First-principles data

Compound  System  Theory  Remark  Result
surface reaction MoNI₃(ads) → MoI₃(ads) + N(ads) on the Mo/N termination of β-Mo₂N(001)  -  optB88-vdW//rev-vdW-DF2  the same calculation in rev-vdW-DF2 missed its lab check; the program warned about an electronic state; the barrier may be far too high, as the path may not begin at the reactant's lowest pose; only an estimate, as no saddle converged  activation energy (Ea) relative to the adsorbed reactant state 1.10 eV
loss of one H atom from adsorbed H₂O to the surface, forming OH* and H*, on Al-terminated Al₃Ti(110)  -  r2SCAN+rVV10//rev-vdW-DF2  the same calculation in rev-vdW-DF2 missed its lab check  activation energy (Ea) relative to the adsorbed reactant state 0.62 eV; saddle-point energy with respect to the gaseous reactant 0.02 eV
surface reaction AlH(N(CH₃)₃)(ads) → Al(N(CH₃)₃)(ads) + H(ads) on Rh(111)  -  r2SCAN+rVV10//rev-vdW-DF2  the same calculation in rev-vdW-DF2 missed its lab check; the slab's lower magnetic state isn't used  activation energy (Ea) relative to the adsorbed reactant state 0.06 eV
the reaction Ru(PF3)* → Ru* + PF3* on Ru(0001) precovered with 9.8 O per nm²  1.02 nm² cell  optB88-vdW//rev-vdW-DF2  the same calculation in rev-vdW-DF2 missed its lab check on clean surfaces' barriers; the barrier may be too high, as the path starts above the reactants' lowest state; the saddle has no imaginary mode on a rigid slab  activation energy (Ea) relative to the adsorbed reactant state 1.24 eV
reaction Al(CH3)2(Cp)* → Al(CH3)2* + (Cp)* on Al/Sc-terminated Al3Sc(111)  -  optB88-vdW//rev-vdW-DF2  the same calculation in rev-vdW-DF2 missed its lab check  activation energy (Ea) relative to the adsorbed reactant state 0.16 eV; saddle-point energy with respect to the gaseous reactant -1.25 eV
SiI₂OC(CH₃)(CHC(CH₃)(O))(a) fragmentation to acac(a) + SiI₂(a) on (111)-oriented NiSi₂ with a terminating layer of Si  acac: acetylacetonate  RPBE//rev-vdW-DF2  a reactant or product has no intact minimum; further bonds break past the saddle  activation energy (Ea) relative to the adsorbed reactant state 1.26 eV
elementary step CH₃N(CH)CH₂* → CH₃NCH* + CH₂* on IrAl(110) with mixed Al/Ir termination  -  r2SCAN+rVV10//rev-vdW-DF2  the same calculation in rev-vdW-DF2 missed its lab check  activation energy (Ea) relative to the adsorbed reactant state 1.15 eV
the reaction CH3* → CH2* + H* on Si-terminated tetragonal WSi2(112)  -  r2SCAN+rVV10//rev-vdW-DF2  the same calculation in rev-vdW-DF2 missed its lab check; the surface itself rearranges  activation energy (Ea) relative to the adsorbed reactant state 1.56 eV
elementary step Co(CH₂CHCH)(CO)₃* + * → Co(CO)₃* + CH₂CHCH* on Co(0001)  -  rev-vdW-DF2  this method missed its lab check; the saddle is mainly another motion than the bond's breaking  activation energy (Ea) relative to the adsorbed reactant state 0.30 eV
the reaction SiClI* → SiI* + Cl* on Si-terminated NbSi2(10-12)  -  rev-vdW-DF2  this method missed its lab check  activation energy (Ea) relative to the adsorbed reactant state 0.35 eV
the reaction NiO(acac)* → NiO* + acac* on Ni(111)  acac: acetylacetonate  r2SCAN+rVV10//rev-vdW-DF2  the same calculation in rev-vdW-DF2 missed its lab check; the saddle has no imaginary mode on a rigid slab; DFT didn't follow the whole path  activation energy (Ea) relative to the adsorbed reactant state 0.71 eV
cyclo[CH₂CH₂CH₂CH₂CH₂]* → cyclo[CH₂CH₂CH₂CH₂CH]* + H* on Si-terminated IrSi(011) (b < a < c)  -  optB88-vdW//rev-vdW-DF2  the same calculation in rev-vdW-DF2 missed its lab check  activation energy (Ea) relative to the adsorbed reactant state 1.09 eV; saddle-point energy with respect to the gaseous reactant 0.51 eV